First-principles data

Calculations on Tm3As2S3 in I4/mmm with the free ion's multiplets yield a free-ion μ<sub>eff</sub> of the f ion at room temperature of 7.6 μB.

With the free ion's multiplets, we obtain for NdTiNbO<sub>6</sub> in P3 a free-ion μ<sub>eff</sub> of the f ion at room temperature of 3.7 μB.

With the free ion's multiplets, we obtain for Sm2O3 in Ia-3 a free-ion μ<sub>eff</sub> of the f ion at room temperature of 1.6 μB.

With the free ion's multiplets, we obtain for Sm<sub>8</sub>Si<sub>4</sub>O<sub>14</sub>Te<sub>5</sub>Se in I4<sub>1</sub>/amd a free-ion μ<sub>eff</sub> of the f ion at room temperature of 1.6 μB.

Calculations on HoHg3 in P63/mmc with the free ion's multiplets yield a free-ion μ<sub>eff</sub> of the f ion at room temperature of 10.5 μB.

With the free ion's multiplets, we obtain for TlTmTe<sub>2</sub> in R-3m a free-ion μ<sub>eff</sub> of the f ion at room temperature of 7.6 μB.